Computed values

Within PBEsol, Si: the Si(001) surface with 1 Al, 2 O and 1 H added, structure 95a7ea is found to have an energy referenced to the starting point of 0.88 eV.